Computed values

monoclinic LiMgSbO₄ in #12 (compare: mixture) was studied in LDA, where its V0 (LDA) equals 10.11 Å3/atom and its energy of formation ΔEf (DFT-LDA) equals -2.260 eV/atom.

BeB2C2 in Pmmn (compare: elements) was studied in LDA, where its V0 (LDA) equals 7.51 Å3/atom and its energy of formation ΔEf (DFT-LDA) equals -0.111 eV/atom.